Calculated properties

DFT-r2SCAN run on Fe2In (space group P-3m1), on the lattice of Fe2Al finished: magnetic moment = 1.62 μ_B/atom
optB88-vdW run on corundum-type V2O3 (space group R-3c), +3.38% shear strain between [0001] and [11-20] finished: magnetic moment = 0.76 μ_B/atom
PBEsol+SOC run on RuIr2Co (space group Pmmm), spins up-up-down finished: magnetic moment = 0.00 μ_B/atom
DFT-HSE06 run on MnCo2In3 (space group P4/mmm) finished: magnetic moment = 1.11 μ_B/atom
DFT-PBEsol run on MnPtCo4 (space group Cmmm) finished: magnetic moment = 1.65 μ_B/atom
LDA (VWN) run on L12 Fe3Ga, under uniaxial strain of -1.5% in the [111] direction finished: magnetic moment = 1.67 μ_B/atom
DFT-r2SCAN run on Rb3RhO4 (space group I4/mmm), under uniaxial strain of -3% in the [100] direction finished: magnetic moment = 0.25 μ_B/atom
DFT-r2SCAN run on Mn2HgS2Te (space group I-4m2) (remark: not the ground state) finished: magnetic moment = 1.67 μ_B/atom
PBEsol+U+SOC run on GdSn3 (space group P4/mmm), under uniaxial strain of -1% in the [110] direction finished: magnetic moment = 0.00 μ_B/atom
DFT-PBEsol run on FeIn4 (space group Im-3m), parallel spin alignment (remark: doubtful) finished: magnetic moment = 0.36 μ_B/atom
HSEsol run on Mg2FeO4 (space group Cmmm), parallel spin alignment finished: magnetic moment = 0.29 μ_B/atom
DFT (LDA) run on chromium monoselenide (CrSe) (space group I-4m2) finished: magnetic moment = 0.00 μ_B/atom
DFT-PBEsol run on Pd3Ni4 (space group Immm) finished: magnetic moment = 0.56 μ_B/atom
DFT-PBEsol run on VGa4 (space group Im-3m) finished: magnetic moment = 0.13 μ_B/atom
DFT-PBEsol run on B2 cobalt monosilicide, under uniaxial strain of -1% in the [111] direction finished: magnetic moment = 0.24 μ_B/atom
DFT (LDA) run on Ru2Co5Ni (space group I4/mmm) finished: magnetic moment = 0.59 μ_B/atom